Computed values

[PET-MAD-S 1.6 (machine-learned potential)] Hf5NbRu6 (space group Immm, No. 71): enthalpy of formation = -0.78 eV per atom
[DFT-LDA] Y2NiIn (space group P4/mmm, No. 123) (remark: doubtful: it includes the strain energy of another functional's geometry): enthalpy of formation = -0.46 eV per atom
[PET-OMat-S (machine-learned potential)] ordered SrNi2Si0.5Ge0.5 (space group P21/m, No. 11): enthalpy of formation = -0.45 eV per atom
[PET-OMat-S (machine-learned potential)] Co3RuNi2Ga6 (space group I4mm, No. 107): enthalpy of formation = -0.30 eV per atom
[HSE06 hybrid DFT] YScPd2Ga2 (space group P-3m1, No. 164) (remark: doubtful: it includes the strain energy of another functional's geometry): enthalpy of formation = -1.01 eV per atom
[r2SCAN+rVV10] Ag3Cu7 (space group P4/mmm, No. 123): enthalpy of formation = 0.05 eV per atom
[SG4] ScGe2Sb3Te8 (space group Cm, No. 8), nanosheet, 1 layer (remark: doubtful: it includes the strain energy of another functional's geometry): enthalpy of formation = -0.12 eV per atom
[revTPSS] Ag3AuAl4O8 (space group Imm2, No. 44) (remark: doubtful: it includes the strain energy of another functional's geometry): enthalpy of formation = -1.97 eV per atom
[HSE06 hybrid DFT] ordered Ga0.75Al0.25P0.625Sb0.375 (space group R3m, No. 160): enthalpy of formation = -0.35 eV per atom
[mBEEF] iron distannide (space group I4/mcm, No. 140) (remark: not the ground state; doubtful: it includes the strain energy of another functional's geometry): enthalpy of formation = 0.02 eV per atom
[SevenNet-l3i5 (machine-learned potential)] Ba2CuZn (space group P63/mmc, No. 194): enthalpy of formation = -0.22 eV per atom
[vdW-DF2] MgMnF4 (space group C2/c, No. 15) (remark: doubtful: it includes the strain energy of another functional's geometry): enthalpy of formation = -3.24 eV per atom
[DFT (PBEsol)] Cs2CuAuCl6 (space group I4/mmm, No. 139): enthalpy of formation = -1.18 eV per atom
[DFT (PBEsol)] Sc3Rh2PdGa3 (space group P-62m, No. 189): enthalpy of formation = -0.88 eV per atom
[MS1] Ni2AlGe3 (space group C2221, No. 20) (remark: doubtful: it includes the strain energy of another functional's geometry): enthalpy of formation = -0.35 eV per atom
[r2SCAN meta-GGA] Cs2AsP2 (space group C2/m, No. 12): enthalpy of formation = -0.59 eV per atom